First-principles data

DFT (r2SCAN) run on Pb7S2Se5 (space group C2/m), neutral vacant lead site (site 1 of 4), 42-atom supercell, elemental reference states finished: defect formation energy = 2.4 eV
HISS run on La-Co compound LaCo (space group P6_3/mmc), iridium on the cobalt site, 1 out of 16 finished: average DOS within approximately ±0.4 eV of the Fermi level = 0.458 states/eV per atom, spin polarization near the Fermi level = 7.23 %, highest spin magnetic moment among all atomic sites = 1.653 Bohr magnetons